4H-silicon carbide [P6_3mc], boron interstitial, 4H polytype, charge +3, C3v symmetry, local vibrational mode: the 2nd highest of 2, 2-fold degenerate, in a phonon gap by r²SCAN -> mode kinetic energy fraction on the defect B 0.24, squared amplitude of the normalized mass-weighted eigenvector on a Si atom 2.31 Å from the defect B, largest of 5 such values 0.05, fraction of the mode's kinetic energy on a Si atom 2.31 Å from the defect's B atom (2nd largest fraction among 5 such atoms) 0.05, mode KE fraction on one Si (2.30 Å from defect B) 0.05, higher of the kinetic energy distribution (KED) fractions for the 2 carbon atoms 1.74 Å from the defect's boron 0.05, mode KE fraction on one C (1.75 Å from defect B) 0.05
monoclinic hafnium oxide [P2_1/c], carbon dopant on an oxygen site paired with a lutetium dopant on a hafnium site, charge +2, at a 3-fold site of O, C1 symmetry, local vibrational mode: the 2nd highest of 2, mainly a stretch of O-C by r²SCAN -> mode kinetic energy fraction on the defect C 0.61, normalized kinetic energy distribution (KED) weight in the mode for a neighboring O atom 1.43 Å away from the defect's C 0.28, normalized kinetic energy distribution (KED) weight in the mode for a neighboring O atom 1.37 Å away from the defect's C 0.03
low quartz (silica), carbon dopant on a silicon site paired with a nitrogen dopant on an oxygen site, charge 0, C1 symmetry, local vibrational mode: the 3rd highest of 4, in a phonon gap by r²SCAN (remark: may lie within the host's longitudinal optical band) -> mode KE fraction on one Si (1.74 Å from defect N) 0.05, polar angle θ of the displacement relative to c (defect C) 80 deg
diamond cubic silicon [Fd-3m], substitutional selenium paired with the nitrogen interstitial, charge +1, Cs symmetry, local vibrational mode: the highest of 3 by r²SCAN -> mode kinetic energy fraction on the defect N 0.81, mode KE fraction on one Si (1.71 Å from defect N) 0.08, mode KE fraction on one Si (1.73 Å from defect N) 0.07, mode KE fraction on one Si (1.76 Å from defect N) 0.04, displacement angle θ relative to ⟨111⟩ (defect N) 9 deg